Compound, System, Method, Remark, "Infrared intensity (per cell, field normal to the surface) [km/mol]"
alpha-cristobalite SiO2 (101) surface carrying 4.9 × 10¹⁴ single silanols/cm², "band of the symmetric C-H stretch of CH3 bonded to O (3 modes per cell) at the reacting site after the step O-H* + Si(nPr)(OMe)3 → O-Si(OMe)3* + C3H8, 1.6 nm² supercell", DFT (PBEsol), not checked against measurements; the product may have lower forms, 39